{"compound": "bare θ-TaN(0001), ending in Ta", "system": "surface Ta atom (bonded to 3 N; level with the surface's top heavy atom; one of 12 alike)", "method": "r2SCAN+rVV10", "bond length Ta-N [Å]": 2.24}